DFT results

Task: estimate the PBEsol result for Al vacancy in Os2Al3 (I4/mmm) (remark: the same calculation in r2SCAN missed its lab check on diffusion in compounds; uses lower magnetic states in which it wasn't relaxed).
Answer: effective formation energy (stoichiometric crystal at 300 °C) 2.37 eV

Task: estimate the r2SCAN molecular dynamics result for the recoil ejection of H from the surface of HF-modified Si(100) (1.7 HF nm⁻² added to the bare p(2×2) buckled-dimer surface) (individual trajectory of hydrogen recoiling perpendicularly outward from 0.07 Å below the slab's highest atom, initial kinetic energy 3.681 eV, 1 H–Si bond to the surface, 0 K, 1.18 nm² cell).
Answer: magnetic moment within the H's atomic spheres (at 2.14 fs) 0.00 μB, magnetic moment within the H's atomic spheres (at 4.97 fs) 0.00 μB, magnetic moment within the H's atomic spheres (at 9.24 fs) 0.32 μB and magnetic moment within the H's atomic spheres (at 15.36 fs) 0.36 μB

Task: estimate the LAK on r2SCAN geometries result for an O atom (bonded to 3 In and 1 Ga; 3.15 Å from the defect) at an O vacancy holding two H (charge +2; as one H on metal and a hydroxyl; the missing O was bonded to 2 In and 1 Zn; nearest metals In at 2.1 Å, In at 2.1 Å, Zn at 2.6 Å, Zn at 3.6 Å and Zn at 3.6 Å) in low-density non-crystalline InGaZnO4 (mass density 5.53 g/cm³) (remark: such values missed their lab check; a learned potential made the glass).
Answer: quadrupole coupling C_Q of ¹⁷O -2.49 MHz

Task: estimate the RPBE ΔSCF on r2SCAN+rVV10 geometries result for a surface Mo atom (bonded to H, O and 10 Mo, and to C of the adsorbate; 1.0 Å below the adsorbate-free surface's top heavy atom) beside intact adsorbed GaMe3 on Mo(110)-(2×1)-O (θ = 1/2, 3-fold hollow sites) (adsorbed at a surface density of 0.89 × 10¹⁴ per cm²) (remark: its lab check passed, but had no case like this; at best metastable, as a reacted form is lower).
Answer: core-level Mo 3d5/2 binding energy (from the Fermi level, calibrated to one measured line) 228.13 eV and core-level Mo 3d5/2 binding-energy shift (relative to the substrate's own line) 0.24 eV

Q: What does HSE06+rVV10 on r2SCAN+rVV10 geometries give for one Sb atom on free-standing monolayer 1T-PtS2 with one S vacancy in the upper face (remark: not checked against measurements; may not be converged)?
A: The barrier to pass through the sheet from where it lands (from above) is 3.24 eV and the barrier to pass through the sheet from where it lands (from below) is 1.42 eV.

Task: estimate the PBEsol result for Ir ad-cluster of 2 atoms on Ta(110) (lowest-energy structure found, unreacted with the surface) (remark: the same calculation in r2SCAN+rVV10 missed its lab check).
Answer: binding energy per atom against isolated adatoms (positive if bound) -0.14 eV, energy to detach one atom as an isolated adatom -0.28 eV, energy per atom relative to the bulk metal -0.43 eV and binding energy per atom against free atoms (positive if bound) 8.81 eV

Q: What does r2SCAN+rVV10 give for a free-standing (111) film of 5 cation layers cut from non-polar orthorhombic (Pbcn) Hf0.5Zr0.5O2 (indexed on a 4.9 × 5.7 × 5.2 Å cell, Hf and Zr in alternate planes, with 2 H2O taken up on each face per 48 Å² cell) (remark: not checked against measurements; sensitive to the arrangement of H)?
A: The mean bond length in cation layer 1 (counted from the face with the higher vacuum level) is 2.081 Å, the mean bond length in cation layer 2 (counted from the face with the higher vacuum level) is 2.089 Å, the mean bond length in cation layer 3 (counted from the face with the higher vacuum level) is 2.088 Å, the mean bond length in cation layer 4 (counted from the face with the higher vacuum level) is 2.089 Å and the mean bond length in cation layer 5 (counted from the face with the higher vacuum level) is 2.083 Å.

Task: estimate the B2GP-PLYP-D3(BJ)//ωB97X-D3(BJ) result for the gas-phase dissociative ionization e⁻ + RhCp(SMe2) → Rh(SMe2)⁺ + Cp + 2 e⁻ (remark: not checked against measurements; a ground state's spin is unsure).
Answer: thermochemical threshold energy at 0 K 9.51 eV